Simulation summary

According to SevenNet-0 (machine-learned potential), LaIrAl6 (P4/mmm, no. 123) has a lowest optical phonon frequency at Γ (imaginary shown as negative) of 51.65 cm-1. At the MACE-MPA-0 (machine-learned potential) level, Y5Pt4 (C2/m, no. 12) shows a lowest optical phonon frequency at Γ (imaginary shown as negative) of 48.61 cm-1.